Calculated properties

Crystal, Case, Theory, Remark, Interatomic distance between the reacting hydrogen and chlorine atoms at the transition state [angstrom], Interatomic distance between the reacting titanium and oxygen atoms at the transition state [angstrom], Interatomic distance between the reacting oxygen and hydrogen atoms at the transition state [angstrom], Interatomic distance between the reacting titanium and chlorine atoms at the transition state [angstrom]
non-crystalline SiO2 with 4.1 surface OH groups per square nanometer, "reaction O-H* + TiCl4 → O-TiCl3* + HCl at a full inhibitor layer of acetic acid (bound by AcOH + OH* → C2H3O2* + H2O; 3.4 per nm²), 1.45 nm² cell", r2SCAN+rVV10, one patch of a glass that a learned potential made; the slab has a lower form, 1.36, 2.03, 1.58, 2.72